DFT results

## ZrW3Si4 (Cmc21), on the lattice of ZrTi3Si4
PBEsol results
theoretical band-gap energy: 0.00 eV

## Cu₃PSb (Pmm2), at the lattice parameters of Cu₃PAs
PBE+D3(BJ) results
theoretical band-gap energy: 0.00 eV